Calculated properties

| compound | system | method | remark | nuclear quadrupole coupling constant C_Q of ⁶⁷Zn [MHz] |
|---|---|---|---|---|
| a-InGaZnO4 obtained at a quenching rate of 270 K ps⁻¹ | Zn atom (bonded to 4 O; 3.53 Å from the defect) at interstitial H (charge -1; as H on metal; nearest metals Ga at 1.6 Å, Ga at 2.0 Å, In at 2.6 Å, Zn at 3.5 Å and Zn at 3.5 Å) | HSE06 on r2SCAN geometries | such values missed their lab check; a learned potential made the glass; usually not the lowest form at this charge | -22.0 |